First-principles data

the gas-phase protolysis ZrClI3 + HI → ZrI4 + HCl
functional: transition-state theory with Eckart tunneling on PBE0-D3(BJ)//ωB97X-D3(BJ)
remark: the same calculation in ωB97M-V missed its lab check on rates
log10 rate constant (cm3 molecule-1 s-1, 100 °C, high-P limit): -16.9
log10 rate constant (cm3 molecule-1 s-1, 200 °C, high-P limit): -16.2
log10 rate constant (cm3 molecule-1 s-1, 300 °C, high-P limit): -15.7
log10 rate constant (cm3 molecule-1 s-1, 400 °C, high-P limit): -15.3

gas-phase ligand exchange Ir(acac)(CO)2 + TiCl4 → IrCl(CO)2 + Ti(acac)Cl3, acac: acetylacetonate
functional: transition-state theory with Eckart tunneling on PBE0-D3(BJ)//ωB97X-D3(BJ)
remark: not checked against measurements
log10 rate constant (cm3 molecule-1 s-1, 100 °C, high-P limit): -18.7
log10 rate constant (cm3 molecule-1 s-1, 200 °C, high-P limit): -18.0
log10 rate constant (cm3 molecule-1 s-1, 300 °C, high-P limit): -17.5
log10 rate constant (cm3 molecule-1 s-1, 400 °C, high-P limit): -17.2

the gas-phase silylation CuI + Si2Cl6 → Cu(SiCl3) + SiCl3I
functional: transition-state theory with Eckart tunneling on PBE0-D3(BJ)//ωB97X-D3(BJ)
remark: not checked against measurements
log10 rate constant (cm3 molecule-1 s-1, 100 °C, high-P limit): -15.8
log10 rate constant (cm3 molecule-1 s-1, 200 °C, high-P limit): -15.6
log10 rate constant (cm3 molecule-1 s-1, 300 °C, high-P limit): -15.4
log10 rate constant (cm3 molecule-1 s-1, 400 °C, high-P limit): -15.2

gas-phase protolysis Ru(CH3)Cp(CO)2 + N2H4 → Ru(NH2NH)(CH3)(CO)2 + CpH
functional: transition-state theory with Eckart tunneling on PW6B95-D3(BJ)//ωB97X-D3(BJ)
remark: the same calculation in ωB97M-V missed its lab check on rates
log10 rate constant (cm3 molecule-1 s-1, 100 °C, high-P limit): -30.3
log10 rate constant (cm3 molecule-1 s-1, 200 °C, high-P limit): -27.1
log10 rate constant (cm3 molecule-1 s-1, 300 °C, high-P limit): -24.9
log10 rate constant (cm3 molecule-1 s-1, 400 °C, high-P limit): -23.4

gas-phase formation of SiBr(OH)3 and HBr from SiBr2(OH)2 and H2O by protonolysis
functional: transition-state theory with Eckart tunneling on CCSD(T)//ωB97X-D3(BJ)
remark: the same calculation in ωB97M-V missed its lab check on rates; part of the path wasn't followed, so the barrier may be higher; its basis overbinds saddles with such heavy atoms, so the barrier is probably too low
log10 rate constant (cm3 molecule-1 s-1, 100 °C, high-P limit): -22.7
log10 rate constant (cm3 molecule-1 s-1, 200 °C, high-P limit): -20.9
log10 rate constant (cm3 molecule-1 s-1, 300 °C, high-P limit): -19.8
log10 rate constant (cm3 molecule-1 s-1, 400 °C, high-P limit): -18.9

gas-phase formation of Mo(OH)2F4 and HF from Mo(OH)F5 and H2O by protonolysis
functional: transition-state theory with Eckart tunneling on PBE0-D3(BJ)//ωB97X-D3(BJ)
remark: the same calculation in ωB97M-V missed its lab check on rates
log10 rate constant (cm3 molecule-1 s-1, 100 °C, high-P limit): -22.0
log10 rate constant (cm3 molecule-1 s-1, 200 °C, high-P limit): -20.4
log10 rate constant (cm3 molecule-1 s-1, 300 °C, high-P limit): -19.4
log10 rate constant (cm3 molecule-1 s-1, 400 °C, high-P limit): -18.6

gas-phase insertion MoHCp(CO)3 + SiF2 → Mo(SiHF2)Cp(CO)3
functional: transition-state theory with Eckart tunneling on ωB97M-V//ωB97X-D3(BJ)
remark: this method missed its lab check on rates; part of the path wasn't followed, so the barrier may be higher; may be far slower at low pressure
log10 rate constant (cm3 molecule-1 s-1, 100 °C, high-P limit): -29.6
log10 rate constant (cm3 molecule-1 s-1, 200 °C, high-P limit): -26.4
log10 rate constant (cm3 molecule-1 s-1, 300 °C, high-P limit): -24.3
log10 rate constant (cm3 molecule-1 s-1, 400 °C, high-P limit): -22.8

gas-phase formation of TaH4Br and SiH3Br from TaH3Br2 and SiH4 via ligand exchange
functional: transition-state theory with Eckart tunneling on CCSD(T)//ωB97X-D3(BJ)
remark: not checked against measurements; its basis overbinds saddles with such heavy atoms, so the barrier is probably too low
log10 rate constant (cm3 molecule-1 s-1, 100 °C, high-P limit): -27.4
log10 rate constant (cm3 molecule-1 s-1, 200 °C, high-P limit): -23.4
log10 rate constant (cm3 molecule-1 s-1, 300 °C, high-P limit): -21.1
log10 rate constant (cm3 molecule-1 s-1, 400 °C, high-P limit): -20.0

gas-phase silyl group transfer between SiH2I2 and Si2Cl6 producing SiHI2SiCl3 and SiHCl3
functional: transition-state theory with Eckart tunneling on PW6B95-D3(BJ)//ωB97X-D3(BJ)
remark: not checked against measurements
log10 rate constant (cm3 molecule-1 s-1, 100 °C, high-P limit): -50.2
log10 rate constant (cm3 molecule-1 s-1, 200 °C, high-P limit): -43.0
log10 rate constant (cm3 molecule-1 s-1, 300 °C, high-P limit): -38.2
log10 rate constant (cm3 molecule-1 s-1, 400 °C, high-P limit): -34.9

gas-phase oxidative-addition pathway from Ru(C6H6) + HF to RuH(C6H6)F
functional: transition-state theory with Eckart tunneling on ωB97M-V//ωB97X-D3(BJ) (ωB97X-V for some structures)
remark: this method missed its lab check on rates; needs a change of spin, so may be far slower; may be far slower at low pressure; a path in another spin may be far faster
log10 k (k in cm³ molecule⁻¹ s⁻¹, 100 °C, triplet path, high-pressure limit): -16.0
log10 k (k in cm³ molecule⁻¹ s⁻¹, 200 °C, triplet path, high-pressure limit): -14.9
log10 k (k in cm³ molecule⁻¹ s⁻¹, 300 °C, triplet path, high-pressure limit): -14.2
log10 k (k in cm³ molecule⁻¹ s⁻¹, 400 °C, triplet path, high-pressure limit): -13.7

the gas-phase ligand exchange SiF2(CH3)2 + Al(CH3)3 → SiF(CH3)3 + Al(CH3)2F
functional: transition-state theory with Eckart tunneling on PW6B95-D3(BJ)//ωB97X-D3(BJ)
remark: not checked against measurements
log10 rate constant (cm3 molecule-1 s-1, 100 °C, high-P limit): -23.3
log10 rate constant (cm3 molecule-1 s-1, 200 °C, high-P limit): -21.7
log10 rate constant (cm3 molecule-1 s-1, 300 °C, high-P limit): -20.5
log10 rate constant (cm3 molecule-1 s-1, 400 °C, high-P limit): -19.7

gas-phase protolysis Si(CH3)(N(CH3)2)(NH2)2 + NH3 → Si(N(CH3)2)(NH2)3 + CH4
functional: transition-state theory with Eckart tunneling on CCSD(T)//ωB97X-D3(BJ)
remark: the same calculation in ωB97M-V missed its lab check on rates
log10 rate constant (cm3 molecule-1 s-1, 100 °C, high-P limit): -40.7
log10 rate constant (cm3 molecule-1 s-1, 200 °C, high-P limit): -35.2
log10 rate constant (cm3 molecule-1 s-1, 300 °C, high-P limit): -31.5
log10 rate constant (cm3 molecule-1 s-1, 400 °C, high-P limit): -28.9

the gas-phase ligand exchange Pt(CH3)2(cod) + SiH2I2 → Pt(CH3)(cod)I + SiH2ICH3, cod: 1,5-cyclooctadiene
functional: transition-state theory with Eckart tunneling on PW6B95-D3(BJ)//ωB97X-D3(BJ)
remark: not checked against measurements; part of the path wasn't followed, so the barrier may be higher
log10 rate constant (cm3 molecule-1 s-1, 100 °C, high-P limit): -26.8
log10 rate constant (cm3 molecule-1 s-1, 200 °C, high-P limit): -24.7
log10 rate constant (cm3 molecule-1 s-1, 300 °C, high-P limit): -23.3
log10 rate constant (cm3 molecule-1 s-1, 400 °C, high-P limit): -22.4

gas-phase ligand exchange Mo((CH3)3CN)2(N(CH3)2)2 + AlH3 → MoH((CH3)3CN)2(N(CH3)2) + AlH2(N(CH3)2)
functional: transition-state theory with Eckart tunneling on r²SCAN-D4//ωB97X-D3(BJ) (ωB97X-V for some structures)
remark: not checked against measurements; in ωB97M-V at 300 °C it's limited by collisions, so only an upper bound; overstated, as the saddle lies below the reactants; the pair may be trapped as a complex
log10 rate constant (cm3 molecule-1 s-1, 100 °C, high-P limit): -9.4
log10 rate constant (cm3 molecule-1 s-1, 200 °C, high-P limit): -9.3
log10 rate constant (cm3 molecule-1 s-1, 300 °C, high-P limit): -9.3
log10 rate constant (cm3 molecule-1 s-1, 400 °C, high-P limit): -9.3

gas-phase reaction HfI4 + Si(OH)(CH3)(OSiH3)2 → Hf(OSi(CH3)(OSiH3)2)I3 + HI, second reactant: a molecular model of a silanol beside a methyl; surface modeled: a low-k organosilicate
functional: transition-state theory with Eckart tunneling on r²SCAN-D4//ωB97X-D3(BJ)
remark: not checked against measurements; another of the model's groups binds in the highest saddle, which may lie too low; overstated, as the saddle lies below the reactants
log10 rate constant (cm3 molecule-1 s-1, 100 °C, high-P limit): -15.6
log10 rate constant (cm3 molecule-1 s-1, 200 °C, high-P limit): -15.9
log10 rate constant (cm3 molecule-1 s-1, 300 °C, high-P limit): -16.1
log10 rate constant (cm3 molecule-1 s-1, 400 °C, high-P limit): -16.1

the gas-phase protolysis SiH2Br2 + H2 → SiH3Br + HBr
functional: transition-state theory with Eckart tunneling on CCSD(T)//ωB97X-D3(BJ)
remark: the same calculation in ωB97M-V missed its lab check on rates; its basis overbinds saddles with such heavy atoms, so the barrier is probably too low
log10 rate constant (cm3 molecule-1 s-1, 100 °C, high-P limit): -42.3
log10 rate constant (cm3 molecule-1 s-1, 200 °C, high-P limit): -35.9
log10 rate constant (cm3 molecule-1 s-1, 300 °C, high-P limit): -31.6
log10 rate constant (cm3 molecule-1 s-1, 400 °C, high-P limit): -28.6

gas-phase formation of BHBr2 and GeH3Br from BBr3 and GeH4 via ligand exchange
functional: transition-state theory with Eckart tunneling on r²SCAN-D4//ωB97X-D3(BJ)
remark: not checked against measurements
log10 rate constant (cm3 molecule-1 s-1, 100 °C, high-P limit): -25.9
log10 rate constant (cm3 molecule-1 s-1, 200 °C, high-P limit): -23.2
log10 rate constant (cm3 molecule-1 s-1, 300 °C, high-P limit): -21.4
log10 rate constant (cm3 molecule-1 s-1, 400 °C, high-P limit): -20.2

gas-phase formation of TiBrCl3 and HBr from TiBr2Cl2 and HCl by protonolysis
functional: transition-state theory with Eckart tunneling on PBE0-D3(BJ)//ωB97X-D3(BJ)
remark: the same calculation in ωB97M-V missed its lab check on rates
log10 rate constant (cm3 molecule-1 s-1, 100 °C, high-P limit): -19.5
log10 rate constant (cm3 molecule-1 s-1, 200 °C, high-P limit): -18.1
log10 rate constant (cm3 molecule-1 s-1, 300 °C, high-P limit): -17.1
log10 rate constant (cm3 molecule-1 s-1, 400 °C, high-P limit): -16.4

gas-phase protolysis TaH3Cp2 + N2H4 → TaH3(NH2NH)Cp + CpH
functional: transition-state theory with Eckart tunneling on PW6B95-D3(BJ)//ωB97X-D3(BJ)
remark: the same calculation in ωB97M-V missed its lab check on rates
log10 rate constant (cm3 molecule-1 s-1, 100 °C, high-P limit): -34.0
log10 rate constant (cm3 molecule-1 s-1, 200 °C, high-P limit): -29.9
log10 rate constant (cm3 molecule-1 s-1, 300 °C, high-P limit): -27.2
log10 rate constant (cm3 molecule-1 s-1, 400 °C, high-P limit): -25.2

gas-phase formation of MoHF5 and GeH3F from MoF6 and GeH4 via ligand exchange
functional: transition-state theory with Eckart tunneling on PW6B95-D3(BJ)//ωB97X-D3(BJ)
remark: not checked against measurements
log10 rate constant (cm3 molecule-1 s-1, 100 °C, high-P limit): -27.8
log10 rate constant (cm3 molecule-1 s-1, 200 °C, high-P limit): -24.6
log10 rate constant (cm3 molecule-1 s-1, 300 °C, high-P limit): -22.6
log10 rate constant (cm3 molecule-1 s-1, 400 °C, high-P limit): -21.1

gas-phase formation of VCl3I and HCl from VCl4 and HI by protonolysis
functional: transition-state theory with Eckart tunneling on CCSD(T)//ωB97X-D3(BJ)
remark: the same calculation in ωB97M-V missed its lab check on rates; its basis overbinds saddles with such heavy atoms, so the barrier is probably too low
log10 rate constant (cm3 molecule-1 s-1, 100 °C, high-P limit): -22.6
log10 rate constant (cm3 molecule-1 s-1, 200 °C, high-P limit): -20.5
log10 rate constant (cm3 molecule-1 s-1, 300 °C, high-P limit): -19.1
log10 rate constant (cm3 molecule-1 s-1, 400 °C, high-P limit): -18.1

gas-phase oxidative addition Cu(hfac) + N2H4 → Cu(hfac)(NH2)2, hfac: hexafluoroacetylacetonate
functional: transition-state theory with Eckart tunneling on ωB97M-V//ωB97X-D3(BJ)
remark: this method missed its lab check on rates; spin-contaminated; may be far slower at low pressure; the pair may be trapped as a complex
log10 rate constant (cm3 molecule-1 s-1, 100 °C, high-P limit): -19.6
log10 rate constant (cm3 molecule-1 s-1, 200 °C, high-P limit): -18.5
log10 rate constant (cm3 molecule-1 s-1, 300 °C, high-P limit): -17.8
log10 rate constant (cm3 molecule-1 s-1, 400 °C, high-P limit): -17.2

the gas-phase protolysis Ti(N(CH3)2)3Cp + N2H4 → Ti(N(CH3)2)3(NH2NH) + CpH
functional: transition-state theory with Eckart tunneling on PW6B95-D3(BJ)//ωB97X-D3(BJ)
remark: the same calculation in ωB97M-V missed its lab check on rates; part of the path wasn't followed, so the barrier may be higher
log10 rate constant (cm3 molecule-1 s-1, 100 °C, high-P limit): -26.8
log10 rate constant (cm3 molecule-1 s-1, 200 °C, high-P limit): -24.4
log10 rate constant (cm3 molecule-1 s-1, 300 °C, high-P limit): -22.7
log10 rate constant (cm3 molecule-1 s-1, 400 °C, high-P limit): -21.5

gas-phase ligand transfer Sn(N(CH3)2)4 + BH3 -> SnH(N(CH3)2)3 + BH2N(CH3)2
functional: transition-state theory with Eckart tunneling on PBE0-D3(BJ)//ωB97X-D3(BJ)
remark: not checked against measurements; in ωB97M-V at 300 °C it's limited by collisions, so only an upper bound; overstated, as the saddle lies below the reactants
log10 rate constant (cm3 molecule-1 s-1, 100 °C, high-P limit): -9.2
log10 rate constant (cm3 molecule-1 s-1, 200 °C, high-P limit): -9.2
log10 rate constant (cm3 molecule-1 s-1, 300 °C, high-P limit): -9.1
log10 rate constant (cm3 molecule-1 s-1, 400 °C, high-P limit): -9.1